{"formula": "gas-phase reaction Si(NMe2)3(OCH2CF3) → Si(NMe2)3 + OCH2CF3", "xc": "a collision-limit estimate on ωB97M-V//PBE0-D3(BJ)", "remark": "not checked against measurements", "log10 of an upper bound on the high-pressure rate constant in s⁻¹ (200 °C)": -36.7, "log10 of an upper bound on the high-pressure rate constant in s⁻¹ (300 °C)": -26.6, "log10 of an upper bound on the high-pressure rate constant in s⁻¹ (400 °C)": -19.5}
{"formula": "gas-phase reaction SnMe(NMe2)3 → SnMe(NMe2)2 + NMe2", "xc": "a collision-limit estimate on ωB97M(2)//PBE0-D3(BJ)", "remark": "not checked against measurements", "log10 of an upper bound on the high-pressure rate constant in s⁻¹ (200 °C)": -8.0, "log10 of an upper bound on the high-pressure rate constant in s⁻¹ (300 °C)": -3.1, "log10 of an upper bound on the high-pressure rate constant in s⁻¹ (400 °C)": 0.4}
{"formula": "gas-phase reaction GeH3(tBu) → GeH3 + tBu", "xc": "a collision-limit estimate on r²SCAN-D4//PBE0-D3(BJ)", "remark": "not checked against measurements", "log10 of an upper bound on the high-pressure rate constant in s⁻¹ (200 °C)": -8.8, "log10 of an upper bound on the high-pressure rate constant in s⁻¹ (300 °C)": -3.9, "log10 of an upper bound on the high-pressure rate constant in s⁻¹ (400 °C)": -0.5}
{"formula": "gas-phase reaction Pt(CO)3(PH3) → Pt(CO)3 + PH3", "xc": "a collision-limit estimate on r²SCAN-D4//PBE0-D3(BJ)", "remark": "not checked against measurements", "log10 of an upper bound on the high-pressure rate constant in s⁻¹ (200 °C)": 10.1, "log10 of an upper bound on the high-pressure rate constant in s⁻¹ (300 °C)": 11.4, "log10 of an upper bound on the high-pressure rate constant in s⁻¹ (400 °C)": 12.3}
{"formula": "gas-phase reaction MnBr2 → MnBr + Br", "xc": "a collision-limit estimate on PBE0-D3(BJ)", "remark": "not checked against measurements", "log10 of an upper bound on the high-pressure rate constant in s⁻¹ (200 °C)": -25.1, "log10 of an upper bound on the high-pressure rate constant in s⁻¹ (300 °C)": -17.8, "log10 of an upper bound on the high-pressure rate constant in s⁻¹ (400 °C)": -12.7}
{"formula": "gas-phase reaction Ga(OEt)3 → Ga(OEt)2 + OEt", "xc": "a collision-limit estimate on ωB97M-V//PBE0-D3(BJ)", "remark": "not checked against measurements", "log10 of an upper bound on the high-pressure rate constant in s⁻¹ (200 °C)": -19.3, "log10 of an upper bound on the high-pressure rate constant in s⁻¹ (300 °C)": -12.3, "log10 of an upper bound on the high-pressure rate constant in s⁻¹ (400 °C)": -7.3}
{"formula": "gas-phase reaction Ge(OEt)2 → Ge(OEt) + OEt", "xc": "a collision-limit estimate on ωB97M(2)//PBE0-D3(BJ)", "remark": "not checked against measurements", "log10 of an upper bound on the high-pressure rate constant in s⁻¹ (200 °C)": -23.4, "log10 of an upper bound on the high-pressure rate constant in s⁻¹ (300 °C)": -15.8, "log10 of an upper bound on the high-pressure rate constant in s⁻¹ (400 °C)": -10.4}
{"formula": "gas-phase reaction InBr → In + Br", "xc": "a collision-limit estimate on ωB97M(2)//PBE0-D3(BJ)", "remark": "not checked against measurements; spin-orbit coupling is treated only roughly", "log10 of an upper bound on the high-pressure rate constant in s⁻¹ (200 °C)": -26.8, "log10 of an upper bound on the high-pressure rate constant in s⁻¹ (300 °C)": -19.7, "log10 of an upper bound on the high-pressure rate constant in s⁻¹ (400 °C)": -14.6}
{"formula": "gas-phase reaction AlCl3(NHMe2) → AlCl3 + HNMe2", "xc": "a collision-limit estimate on ωB97M-V//PBE0-D3(BJ)", "remark": "not checked against measurements", "log10 of an upper bound on the high-pressure rate constant in s⁻¹ (200 °C)": -1.5, "log10 of an upper bound on the high-pressure rate constant in s⁻¹ (300 °C)": 2.0, "log10 of an upper bound on the high-pressure rate constant in s⁻¹ (400 °C)": 4.5}
{"formula": "gas-phase reaction SnF4(AsH3) → SnF4 + AsH3", "xc": "a collision-limit estimate on ωB97M-V//PBE0-D3(BJ)", "remark": "not checked against measurements; at the collision or kT/h limit", "log10 of an upper bound on the high-pressure rate constant in s⁻¹ (400 °C)": 13.1}
{"formula": "gas-phase reaction Ir(iPr-amd)(chd) → Ir(iPr-amd) + chd", "case": "chd: 1,3-cyclohexadiene, iPr-amd: N,N'-diisopropylacetamidinato", "xc": "a collision-limit estimate on ωB97M-V//PBE0-D3(BJ)", "remark": "not checked against measurements", "log10 of an upper bound on the high-pressure rate constant in s⁻¹ (200 °C)": -24.0, "log10 of an upper bound on the high-pressure rate constant in s⁻¹ (300 °C)": -16.2, "log10 of an upper bound on the high-pressure rate constant in s⁻¹ (400 °C)": -10.8}
{"formula": "the gas-phase reaction MoO → Mo + O", "xc": "a collision-limit estimate on r²SCAN-D4//PBE0-D3(BJ)", "remark": "not checked against measurements", "log10 of an upper bound on the high-pressure rate constant in s⁻¹ (200 °C)": -41.6, "log10 of an upper bound on the high-pressure rate constant in s⁻¹ (300 °C)": -31.7, "log10 of an upper bound on the high-pressure rate constant in s⁻¹ (400 °C)": -24.7}